Computed values

According to phonons at Γ and the response to a field (r²SCAN+rVV10), BiCuS2 [Pnma] (temperature: 600, bands: hse06, carriers: electrons, doping: 19) has a relative permittivity ε_r (static, AMSET input) of 24.0 and an effective POP energy of 23 meV.
According to phonons at Γ and the response to a field (r²SCAN), Cs2Zn3Se4 [No. 72] (temperature: 900, bands: hse06, carriers: electrons, doping: 19) has a relative permittivity ε_r (static, AMSET input) of 9.5 and an effective POP energy of 18 meV.
According to phonons at Γ and the response to a field (r²SCAN), BaMgCdSb2 [Pnma] (temperature: 600, bands: hse06, carriers: electrons, doping: 19) has a relative permittivity ε_r (static, AMSET input) of 22.1 and an effective POP energy of 15 meV.
At the phonons at Γ and the response to a field (r²SCAN) level, Ag6Sn9GeP12 [No. 82] (temperature: 900, bands: hse06, carriers: electrons, doping: 19) shows a relative permittivity ε_r (static, AMSET input) of 19.8 and an effective POP energy of 15 meV.
At the phonons at Γ and the response to a field (r²SCAN) level, CuAuGaAlTe4 [No. 82] (temperature: 600, bands: hse06, carriers: holes, doping: 19) shows a relative permittivity ε_r (static, AMSET input) of 13.5 and an effective POP energy of 20 meV.
According to phonons at Γ and the response to a field (r²SCAN), TiAuAl [No. 216] (temperature: 300, bands: hse06, carriers: holes, doping: 19) has a relative permittivity ε_r (static, AMSET input) of 26.4 and an effective POP energy of 31 meV.
At the phonons at Γ and the response to a field (r²SCAN+rVV10) level, ordered Hg0.75Zn0.25S [No. 31] shows a relative permittivity ε_r (static, AMSET input) of 16.3 and an effective POP energy of 25 meV.
At the phonons at Γ and the response to a field (r²SCAN+rVV10) level, NaInSb2 [No. 113] (temperature: 600, bands: hse06, carriers: electrons, doping: 19) shows a relative permittivity ε_r (static, AMSET input) of 17.8 and an effective POP energy of 15 meV.
At the phonons at Γ and the response to a field (r²SCAN+rVV10) level, Li2HgSnTe4 [I-42m] (temperature: 600, bands: hse06, carriers: electrons, doping: 19) shows a relative permittivity ε_r (static, AMSET input) of 12.7 and an effective POP energy of 11 meV.
At the phonons at Γ and the response to a field (r²SCAN+rVV10) level, Au2SbAsTe2 [No. 9] (temperature: 600, bands: hse06, carriers: electrons, doping: 19) shows a relative permittivity ε_r (static, AMSET input) of 36.1 and an effective POP energy of 14 meV.
At the phonons at Γ and the response to a field (r²SCAN+rVV10) level, PbGeS2 [P21/c] (temperature: 600, bands: hse06, carriers: electrons, doping: 19) shows a relative permittivity ε_r (static, AMSET input) of 30.7 and an effective POP energy of 24 meV.
At the phonons at Γ and the response to a field (r²SCAN+rVV10) level, BiSbTe3 [No. 160] (temperature: 600, bands: hse06, carriers: holes, doping: 19) shows a relative permittivity ε_r (static, AMSET input) of 104.4 and an effective POP energy of 17 meV.